{"compound": "calcium- and titanium-codoped wurtzite GaN, with 12.5% and 12.5% of cation sites occupied, respectively", "system": "stress-free, one Ga₃₆Ca₆Ti₆N₄₈ SQS, most favourable unconstrained ferroelectric reversal path identified in a cell of 48 f.u.", "method": "PBEsol", "remark": "not checked against measurements", "barrier height for polarization switching [meV per formula unit]": 74.0}
{"compound": "SiCl₂I(a) → SiClI(a) + Cl(a) on the Si-terminated (101̄2) face of NbSi₂", "method": "optB88-vdW//rev-vdW-DF2", "remark": "not checked against measurements", "energy change of the surface reaction, each species adsorbed on its own [eV]": -0.23}
{"compound": "F-substituted anatase TiO₂(101), with 5.2 O/nm² of the initially bare surface replaced by 2 F per O", "system": "removal of one surface atom as TiF4(g), periodic surface cell, 1.16 nm² in area", "method": "r2SCAN+rVV10", "remark": "not checked against measurements; an upper bound", "lowest removal energy found among the sites, with any ligands supplied by the surface [eV]": 3.57}
{"compound": "wurtzite BeO", "space_group": "P63mc", "system": "interstitial Ru, in the growth that favours it most, with chemical potentials relative to the elements of 0 eV for Ru", "method": "r2SCAN with HSE06 band edges", "remark": "a lower state may be missing; not checked against measurements", "formation energy in the +1 charge state with the Fermi level at the valence band maximum [eV]": 7.89, "formation energy in the 0 charge state with the Fermi level at the valence band maximum [eV]": 13.79, "formation energy in the -1 charge state with the Fermi level at the valence band maximum [eV]": 20.16, "formation energy in the -2 charge state with the Fermi level at the valence band maximum [eV]": 27.26}
{"compound": "am-InGaZnO₄", "system": "Zn atom (neighbours O at 1.91, 2.10, 2.13, 2.16 and 2.18 Å; nearest metal Ga at 2.81 Å; 2.59 Å from the defect) at interstitial H (charge 0; as H on metal; nearest metals Zn at 2.0 Å, Ga at 2.3 Å, Ga at 2.5 Å, Zn at 2.6 Å and Zn at 2.7 Å)", "method": "LAK on r2SCAN geometries", "remark": "a learned potential made the glass; the structure isn't a minimum in HSE06; this form is never the stable one in HSE06", "s-orbital spin population in the atom's PAW sphere [electrons]": -0.002, "p component of the local spin magnetization in the PAW sphere [electrons]": -0.002, "on-site d spin population (PAW sphere) [electrons]": 0.003}
{"compound": "the gas-phase dissociative ionization e⁻ + TiCl3(NEt2) → TiCl3 + NEt2⁺ (rearranged) + 2 e⁻", "method": "PBE0-D3(BJ)//ωB97X-D3(BJ)", "remark": "not checked against measurements", "0 K thermochemical limit for the reaction [eV]": 8.17}
{"compound": "SiBr₂N(CH₃)₂* → N(CH₃)₂* + SiBr₂* on the Si-terminated TiSi(210) surface (b < c < a)", "method": "rev-vdW-DF2", "remark": "not checked against measurements", "energy change of the surface reaction, each species adsorbed on its own [eV]": 0.21}
{"compound": "perovskite CaTiO3 with 2 Y for Ca and 2 Al for Ti in 8 formula units", "system": "one quasi-random cell, stress-free, space group P1, pseudocubic axes a ≤ b ≤ c", "method": "PBEsol on r2SCAN+rVV10 geometries", "remark": "not checked against measurements", "average titanium Born charge along a [e]": 6.26, "average Born effective charge of Ti along the b axis [e]": 6.15, "average c-axis Born charge of titanium [e]": 6.58, "average aluminum Born charge along a [e]": 3.83, "average Born effective charge of Al along the b axis [e]": 3.85, "average c-axis Born charge of aluminum [e]": 2.96}
{"compound": "wurtzite AlN", "system": "bismuth dopant on an aluminum site, charge state 0, defect concentration 1×10²⁰ cm⁻³, orientational average", "method": "HSE06 (partly with r2SCAN force constants) + T-matrix and Boltzmann transport", "remark": "the same calculation in r2SCAN missed its lab check", "reduction in lattice thermal conductivity at 300 K [%]": 72, "additional thermal resistivity at 300 K [m K/kW]": 7.6}
{"compound": "fluorine incorporated in place of oxygen in an amorphous oxide of In, Ga and Zn in the atomic ratio 5:1:6", "system": "on a fourfold O site with Zn (2.02, 2.03 Å) and In (2.17, 2.19 Å) neighbors in the pristine host, Fermi energy at the conduction band edge, with respect to ½F₂ and ½O₂", "method": "HISS", "remark": "a learned potential made the glass; not checked against measurements; one site in one model", "ΔE_f (charge +1) [eV]": -0.97, "ΔE_f (charge -1) [eV]": -0.28}
{"compound": "SiO₂", "system": "O PKA, low-quartz structure, struck atom bound to 2 Si, 0 K box of 180 atoms, launched with 18.8 eV of kinetic energy away from one neighbour ca. 3° off their bond line, 43° off a direct hit on a bonded atom and 109° off the c axis, Si lying 1.2 Å ahead at a lateral offset of 1.1 Å, one simulation", "method": "r²SCAN", "remark": "not checked against measurements", "max. PE over trajectory frames (perfect lattice taken as zero) [eV]": 15.42}
{"compound": "amorphous ternary oxide containing indium and gallium in a mole ratio of 3 to 1", "system": "O atom (bonded to 3 In and 1 Ga; 3.98 Å from the defect) at interstitial H (charge -1; as a hydroxyl; nearest metals In at 2.6 Å, In at 2.6 Å, In at 2.7 Å, Ga at 2.8 Å and Ga at 2.9 Å)", "method": "r²SCAN", "remark": "such values missed their lab check; a learned potential made the glass; it may ionize in a larger cell; metals trap two of the electrons, and in HSE06 such forms are almost never as stable as charge +1", "C_Q (e²qQ/h) of ¹⁷O [MHz]": -2.30, "η_Q": 0.10}
{"compound": "zinc-blende ZnSe", "system": "diffusion of interstitial H, path: the lowest for long-range travel, charge +1", "method": "HSE06", "remark": "not checked against measurements", "lowest principal value of the migration dipole tensor, P_saddle − ⟨P_ground⟩ with the ground state averaged over its orientations (positive when it dilates the lattice) [eV]": -6.0, "middle eigenvalue of ΔP = P_saddle − ⟨P_ground state⟩, with ⟨ ⟩ the average over orientations (positive for lattice expansion) [eV]": -1.0, "largest principal value of the saddle-point elastic dipole tensor relative to the orientationally averaged ground-state dipole tensor (positive for lattice expansion) [eV]": -0.8}
{"compound": "monoclinic HfO2", "space_group": "P21/c", "system": "Mo on Hf's site, charge 0, spin 1, about C1 symmetry, nucleus: Mo with 7 O at 2.01 to 2.19 Å, part of the defect and with the most spin", "method": "r2SCAN on HSE06 geometries", "remark": "not checked against measurements; the sign means little, as η is near 1", "eQV_zz/h for ⁹⁵Mo [MHz]": -3.81}
{"compound": "unsupported MgO(100) film (NaCl structure, Fm-3m, 8 cation layers)", "system": "2×2 cell, with 1 × (O replaced by 2 Cl) on each face per 35 Å² cell", "method": "r2SCAN+rVV10", "remark": "not checked against measurements", "specific surface energy (mean of both faces, relative to the crystal and free HCl and H2O at 0 K) [J/m2]": 1.08, "energy relative to the bulk rock salt (Fm-3m) phase and free HCl and H2O at 0 K [meV per cation]": 147.1, "energy of the exchange reaction between the bare film and HCl, evolving H₂O, per O replaced by 2 Cl (negative if exothermic) [eV]": -0.455, "abs(E_vac(top face) − E_vac(bottom face)) [eV]": 0.00, "IP − IP_bare (each from the bulk valence band edge and averaged over both faces) [eV]": 3.15}
{"compound": "rutile GeO₂", "system": "substitutional Sb impurity at the Ge site (Sb_Ge), +1 charge state, excluding phonon scattering by free carriers, isotropic average", "method": "HSE06 (partly with r2SCAN force constants) + T-matrix and Boltzmann transport", "remark": "the same calculation in r2SCAN missed its lab check on dopants that give free carriers; the defect's scattering is probably a little low", "defect density threshold for 10% suppression of κ_ph at T = 300 K [cm^-3]": 1.2e+20}
{"compound": "Si dangling bond (backed by two N and one O) with added H near the interface of Si2N2O on Si(001)", "system": "at a depth of 3.5 Å in amorphous Si₂N₂O from interface 1", "method": "HSE06", "remark": "one site in one model; a lower structure may be missing; not checked against measurements", "H binding energy at fixed charge state q = 0 (free-atom reference, positive = bound) [eV]": 4.08, "hydrogen binding energy referenced to the free atom for a Fermi level at the silicon valence band edge (positive when bound) [eV]": 4.08, "energy gained on binding a free hydrogen atom when the Fermi level lies at silicon mid-gap [eV]": 4.08, "energy gained on binding a free hydrogen atom when the Fermi level lies at the conduction band minimum of silicon [eV]": 4.08}
{"compound": "the aqueous reaction CH3C(O)OOH + SiHF(OH)2 → CH3COOH + SiF(OH)3", "system": "undissociated molecules at 1 mol/L in pure water, no explicit solvent", "method": "ωB97M-V/C-PCM//B3LYP-D4", "remark": "checked against only a few measurements", "change in Gibbs energy on reaction at 25 °C [kJ mol⁻¹]": -443.3}
{"compound": "Si₄O₅N₂ in non-crystalline form", "system": "one He atom, at the bottleneck of one simulation cell, within a ring of 6 Si, 3 N and 3 O, centered 2.04 Å from the nearest atom of the unperturbed glass, shortest contact He···O 2.27 Å", "method": "PBE0-D3(BJ) on r2SCAN+rVV10 geometries", "remark": "not checked against measurements; a learned potential made the glass", "permeation barrier (highest point on the lowest-barrier path through the glass, relative to the free gas) [eV]": 0.32, "E_TS − E_min for diffusion (TS: highest point of the easiest path through the glass, min: lowest-energy site) [eV]": 0.37}
{"compound": "uncovered Si₀.₂₅Ge₀.₇₅(001) growth surface with 2×1 surface symmetry", "system": "reaction SiH2Cl2(g) → SiHCl2* + H* (dissociative adsorption) at the two atoms of one dimer (bare Si and bare Si), slab model with a 2.51 nm² lateral cell", "method": "RPBE//r2SCAN+rVV10", "remark": "not checked against measurements; one random arrangement of the alloy", "E_ads of the unreacted molecule (negative = bound) [eV]": 0.30, "reaction energy ΔE, separated reactants → product [eV]": -1.57}
{"compound": "H-terminated Si(100)-(2×1) (initially one H per dimer atom) with 5.1 H atoms per nm² replaced by F", "system": "recoil ejection of F from the surface, T = 0 K, cell area A = 1.18 nm², outward recoil ⊥ surface, outermost F bound to 1 surface Si", "method": "r2SCAN molecular dynamics", "remark": "this method missed its lab check on differences between elements' cohesive energies; from the kinematics of one elastic head-on hit from behind, so not a sputtering threshold", "incident He ion energy E_i at which T_max reaches the recoil threshold [eV]": 11.7, "incident Ne ion energy E_i at which T_max reaches the recoil threshold [eV]": 6.73, "incident Ar ion energy E_i at which T_max reaches the recoil threshold [eV]": 7.69, "incident Kr ion energy E_i at which T_max reaches the recoil threshold [eV]": 11.2, "incident Xe ion energy E_i at which T_max reaches the recoil threshold [eV]": 15.2, "threshold electron energy for knock-on ejection [keV]": 55.2}
{"compound": "diamond-cubic Ge", "system": "substitutional Ir dopant (Ir_Ge)", "method": "HSE06", "shortest Ir–Ge separation, defect charge 0 [angstrom]": 2.38, "off-center distance of the Ir dopant, charge state 0 [angstrom]": 0.06, "shortest Ir–Ge separation, defect charge -1 [angstrom]": 2.33, "off-center distance of the Ir dopant, charge state -1 [angstrom]": 0.26}
{"compound": "zinc-blende SiGe", "space_group": "F-43m", "system": "vacancy of Ge, an ordered alloy, charge -3, spin 1/2, about C2v symmetry, nucleus: Si with 3 Ge at 2.44 to 2.46 Å, 3.1 Å from the atom with the most spin, mean of 2 alike", "method": "DD-PBE0 on HSE06 geometries", "remark": "a lower, rearranged state exists; the state is in doubt", "N↑ − N↓ in the atom's Voronoi cell [electrons]": 0.013}
{"compound": "amorphous ternary oxide containing indium and zinc in a mole ratio of 1 to 3", "system": "O atom (bonded to 2 In and 2 Zn; to 2 In and 1 Zn without the defect; 2.94 Å from the defect) at interstitial H (charge +1; as a hydroxyl; nearest metals Zn at 2.5 Å, Zn at 2.5 Å, Zn at 2.6 Å, Zn at 2.6 Å and Zn at 2.6 Å)", "method": "r²SCAN", "remark": "such values missed their lab check; a learned potential made the glass; includes a lasting rearrangement of the glass; the sign means little, as η is near 1", "C_Q (e²qQ/h) of ¹⁷O [MHz]": -3.28, "η_Q": 0.92}